According to r2SCAN with HSE06 band edges, interstitial Ca in CaCrO4 in I41/amd (remark: further charges may be stable) has a ZPL (h⁺ capture at q = +1) of 2.46 eV, a dFC (hole capture, initial charge state +1) of 0.45 eV, an average phonon energy ⟨ħω⟩ for hole trapping at a defect of charge +1 of 85 meV, a Huang–Rhys factor S (lower bound, hole capture, q = +1) of 5.3, a classical barrier height Eb for nonradiative h⁺ capture at q = +1 of 2.24 eV and an emission peak energy for radiative hole capture in charge state +1 of 2.01 eV.
At the HSE06 level, interstitial Sn in Ca5Sn2As6 in Pbam shows a (0/2+) level relative to the valence band maximum of 0.30 eV, a (0/2+) level's depth below the conduction band minimum of 0.50 eV, a (-/0) level relative to the valence band maximum of 0.37 eV, a (-/0) level's depth below the conduction band minimum of 0.43 eV, a (2-/-) level relative to the valence band maximum of 0.65 eV and a (2-/-) level's depth below the conduction band minimum of 0.15 eV.
At the r2SCAN level, the (001) surface of BiCrO4F in C2/m (ending in O over CrO) shows a half the trace of the surface stress tensor (tensile positive) of 0.4 N/m.
According to r2SCAN, L21 GaFeCo2 has a cobalt site moment of 1.32 Bohr magnetons, an iron site moment of 2.95 Bohr magnetons and a gallium site moment of -0.07 Bohr magnetons.
At the r2SCAN+U level, the (110) face of monoclinic Ta2MnCa2O8 in #15 (CaO-terminated, with O beneath) shows an occupied surface-state level above the bulk VBM of 0.12 eV, a bulk CBM minus lowest unoccupied surface-state energy of 0.38 eV and a half the trace of the surface stress tensor (tensile positive) of 0.8 N/m.
At the r2SCAN level, the (110) face of C15 Al2Sc (terminated by a half layer of Al, with ScAl beneath) shows a half the trace of the surface stress tensor (tensile positive) of 0.9 N/m.
At the r2SCAN with HSE06 band edges level, tetragonal Be2GeSiAs4 in #82 shows a p-type pinning level above the valence band edge of -0.41 eV and an n-type doping limit below the CBM of -0.03 eV.
According to HSE06, a defect pair of Mg incorporated on the Hf sublattice and Sc incorporated on the Hf sublattice in monoclinic ZrHfO4 in #7 (chemically ordered alloy) (remark: the host may rearrange around Mg_Hf–Sc_Hf(+2); another spin is within 0.1 eV) has a total magnetisation (charge state +2) of 3 Bohr magnetons.
According to HSE06, a random alloy of Hf0.938Nb0.062O2 in P21/c has a computed band gap of 1.9 eV.
At the r2SCAN with HSE06 band edges level, a P-on-Ga antisite in rhombohedral AlGaP2 in #160 (at the chemical potential limit most favorable to the defect) shows a formation energy E_f of the defect with charge +2 for a Fermi level at the top of the valence band of -0.41 eV, a formation energy E_f of the defect with charge +1 for a Fermi level at the top of the valence band of 0.72 eV, a formation energy E_f of the defect with charge 0 for a Fermi level at the top of the valence band of 2.06 eV, a formation energy E_f of the defect with charge -1 for a Fermi level at the top of the valence band of 4.17 eV and a formation energy E_f of the defect with charge -2 for a Fermi level at the top of the valence band of 6.69 eV.
According to HSE06, the (001) face of monoclinic Sn5Zn2Hg3Cu10S20 in #5 (terminated by a half layer of Hg, with S, Cu, S, Sn, S, Cu, S, Hg, S, Cu, S, Sn and S beneath, from the bulk band edges) has an electron affinity χ of 4.7 eV.
According to HSE06, the (110) surface of Cd2ZnSe2S in Cmc21 (ending in ZnS over CdSe, from the bulk band edges) has an electron affinity χ of 4.3 eV.
At the HSE06 level, the (010) surface of BaGa2SiS6 in P1 (ending in S over Ba, from the bulk band edges) shows an electron affinity χ of 2.4 eV.
According to HSE06, a defect pair of B incorporated on the Ga sublattice and interstitial Ga in α-GaN (remark: B_Ga–Ga_i(+3) has rearranged away from the named sites) has a metastable (2+/3+) level relative to the valence band maximum of 2.61 eV and a metastable (2+/3+) level's depth below the conduction band minimum of 0.59 eV.
According to r2SCAN+rVV10, the (401) face of monoclinic WTaTe4 in #8 (terminated by Te (out of WTe), with Ta (out of TaTe) and Te beneath) has a work function of 5.1 eV.
At the r2SCAN+rVV10 with HSE06 band edges level, the O vacancy in orthorhombic HTeO3 in #33 (4a site (0.15, 0.84, 0.22), in equilibrium with the host's decomposition products) (remark: further charges may be stable) shows a defect formation energy E^f for a mid-gap Fermi level of 0.54 eV.